Crystal; Symmetry; Theory; Density [g/cm³]; Energy above competing phases [meV/atom]; Cohesive energy [eV/atom]; States at Fermi level [per eV per atom]
Pd4AgHg3; P4/mmm; r2SCAN meta-GGA; 13.74; 11; 2.79; 0.28